Formula & Case & Theory & Remark & Hafnium-177 hyperfine interaction tensor eigenvalue closest to zero [MHz] & Intermediate-magnitude principal value of the ¹⁷⁷Hf hyperfine tensor [MHz] & ¹⁷⁷Hf HFC principal value A_ii (greatest in magnitude) [MHz] \\
\hline
baddeleyite-type hafnium oxide & O vacancy, charge -2, spin 1, on the O site with 4 Hf at a mean 2.20 Å, about C1 symmetry, nucleus: Hf with 6 O at 2.06 to 2.28 Å, 3.86 Å from the atom with the most spin & hybrid DFT (HSE06) & hardly checked against measurements for such a metal; the ground state is unsure; the orbital term is left out, and may be large; the isotropic part lacks core polarization & 17.9 & 21.9 & 27.4 \\